Calculated properties

At the G0W0 from r2SCAN level, ordered Hf0.5Zr0.5O2 [#2] shows a least direct gap by G0W0 from r2SCAN of 5.87 eV and an excess of the least direct gap over the band gap by G0W0 from r2SCAN of 0.06 eV.

According to GGA-PBEsol, Pd3Be2 [I4/mmm] has a resistivity at 300 K of 4.5 μΩ cm.

According to r²SCAN, TiNiBe4 intermetallic [#187] has a resistivity at 300 K of 27.8 μΩ cm.

According to HSE, dolomite-type SrSnB2O6 has a computed band gap of 5.77 eV.

According to r2SCAN+rVV10, TcO3F [#14] has a density of 4.29 g/cm³, an energy above competing phases of -12 meV/atom and a cohesive energy of 4.83 eV/atom.

At the r2SCAN, from the optical spectrum level, YPt2Ga2 intermetallic [#139] shows a plasma energy of the free electrons of 6.26 eV.

According to r2SCAN+rVV10, LiSCN [C2/m] has a computed band gap of 3.65 eV.

At the TASK level, SrAg2Br4 [I422] shows a computed band gap of 3.81 eV.